| formula | system | method | d(Mo_ads–Cl_surf), shortest [Å] |
|---|---|---|---|
| Si(100) (2×1) reconstructed surface with every dimer atom capped by one Cl | MoO2Cl2 adsorbed, simulation cell cross-section 1.18 nm² | r2SCAN+rVV10 | 3.65 |